DFT results

Rb2Y2PtO6 (C2/m, No. 12) was studied in r2SCAN shifted to the HSE06 gap, where its refractive index at long wavelengths equals 1.91, its electronic permittivity equals 3.63, its refractive index at 589 nm equals 1.95, its birefringence at long wavelengths equals 0.139, its birefringence at 589 nm equals 0.157 and its Abbe number equals 27.
ZrRuAu2 (P4/mmm, No. 123) was studied in DFT (r2SCAN), where its states at Fermi level with spin-orbit coupling equals 0.17 per eV per atom.